Simulation summary

O3* → O2* + O* on Rh(111) precovered with 9.9 O/nm², lateral cell area: 1.01 nm² by harmonic transition-state theory on RPBE//rev-vdW-DF2 (remark: the layer rearranges into a higher form than its reference, and a lower one may exist; the saddle has no imaginary mode on a rigid slab; the search may have missed a lower arrangement of the layer) → lg(k_rev/s⁻¹) at 300 °C, site-normalised, unit coverages 1.5
amorphous As2Se3, one H2O molecule, at one cell's bottleneck, centred 2.43 Å from the nearest atom of the undisturbed glass, closest contact H to Se 2.66 Å by transition-state theory on r2SCAN+rVV10 (remark: not checked against measurements; a learned potential made the glass; may hold only below about 10^3 Pa; a lower path may be missing; uncertain by an order of magnitude or more; a real film may be far more permeable) → log₁₀ gas permeability in mol·m/(m²·s·Pa), that cell, dilute limit, 25 °C -17.0